With r²SCAN+rVV10, we obtain for the etch step (*Si)2(*SiBr)SiBr + MeOH(g) → (*Si)2(*SiBr)Si(OCH3) + HBr(g) (MeOH replacing Br) on Br-terminated Si(100)-(2×1) (one Br per dimer atom) (cell area 1.18 nm²) (remark: not checked against measurements) an E$_{ads}$ of the reactant (negative if bound) of -0.24 eV, an energy of reaction for infinitely separated reactants and products of 0.08 eV, a reaction energy from separated reactants to adsorbed products of -0.14 eV and a desorption energy of the gas-phase product of 0.23 eV. With DFT (PBEsol), we obtain for the band of the B-O stretch of O bonded to B and Si (mixed with the symmetric B-O stretch of OH bonded to B; one mode per cell) at the reacting site before the step B-O-H* + HfCl4 → B-O-HfCl3* + HCl (earlier: BCl3 binds at O-H and loses Cl as HCl, then H2O replaces the grafted group's Cl with OH, releasing HCl (twice)) on α-cristobalite SiO2(101) with 4.9 single silanols per nm² (1.6 nm² cell) (remark: such values missed their lab check in r2SCAN+rVV10) a harmonic frequency of 1416 cm^-1. Calculations on the band of the O-H stretch of hydrogen-bonded OH bonded to two Al (2 modes per cell) at the reacting site before the step O-H* + Ru(EtCp)2 → O-Ru(EtCp)* + EtCpH on hydroxylated α-Al$_{2}$O$_{3}$(0001) slab bearing 15.3 bridging OH per square nanometer of surface (1.4 nm² surface cell) with rev-vdW-DF2 (remark: such values missed their lab check in r2SCAN+rVV10) yield an intensity-weighted mean harmonic frequency of 3428 cm^-1. Calculations on diffusive transport of fluorine along the Σ3[1$\bar{1}$0](112) symmetric tilt GB in rhodium (fcc) with RPBE (remark: the same calculation in r2SCAN missed its lab check) yield a ΔE for moving the solute from its most stable bulk Rh site to the segregation site (negative = downhill) of -0.95 eV. With hybrid DFT (HSE06), we obtain for the Mg-P pair ($\mathrm{Mg_{Si}}$–$\mathrm{P_{C}}$) in 4H-carborundum (ground-state configuration in each charge state) (remark: not checked against measurements) a lowest eigenvalue of the elastic dipole tensor in charge state 0 (positive for lattice expansion) of 18.2 eV, an intermediate principal elastic dipole component, charge 0 (sign convention: positive = expansive) of 27.1 eV and a largest eigenvalue of the defect force-dipole tensor at charge 0 (positive when the defect expands the lattice) of 31.1 eV. Calculations on hydrogen interstitial (H_i) in amorphous In-Ge oxide with In:Ge = 5:1 (sample-averaged value) with HISS (remark: a learned potential made the glass; not checked against measurements) yield a thermodynamic transition level (+1/-1) below E$_{C}$ (most favorable site per charge state, only hydride configurations at q = -1) of -0.84 eV. With rev-vdW-DF2, we obtain for the reaction CH3CH2I* → C2H5* + I* on Mo(110) precovered with 2.3 acac per nm² (1.75 nm² cell, acac: acetylacetonate) (remark: not checked against measurements; the layer rearranges into a higher form than its reference, and a lower one may exist; the layer has a lower arrangement that the search missed) a reaction energy for separately adsorbed reactants and products of -2.06 eV. Calculations on a capacitor at V = 0 (film: wurtzite Al$_{0.67}$Sc$_{0.33}$N (0001), both electrodes: TiN (111) with Ti termination) (8 cation monolayers, minority cation in zigzag chains, rock-salt TiN adapted to the film's in-plane lattice, sharp single-domain model, top contact with its interfacial metal plane replaced by Nb, polarization pointing from the top interface toward the bottom) with LDA on r²SCAN+rVV10 geometries (remark: not checked against measurements; the electrode is strained by up to 5.6%) yield an E$_{⊥}$ in the film (normal to the film plane, negative if opposing P) of 5.3 MV/cm.